Formula  Space group  Functional  Density-of-states mass of conduction electrons [m_0]  CB effective density of states at 300 K [cm^-3]  CB1–CB2 separation [eV]  Effective mass of holes [m_0]  Effective hole mass for density of states calculations [m_0]  300 K effective density of valence-band states N_V [cm^-3]
RbAsF6  R-3  r2SCAN  0.89  2.1e+19  4.38  25  22  2.6e+21